{"compound": "VCo₃Pd₂", "space_group": "C2/m, #12", "method": "PET-OMat-S (machine-learned potential)", "volume [Å³ per atom]": 12.6}